At the rVV10 level, BiS3Sc (R3c, no. 161) (+1.6% uniaxial strain along [1-100]) shows a calculated energy gap of 1.60 eV.
According to DFT (PBEsol), thortveitite-type indium germanate (C2/m, no. 12) (+3.6% shear strain between [100] and [010]) has a lowest zone-center optical phonon frequency (negative if imaginary) of -66.71 1/cm.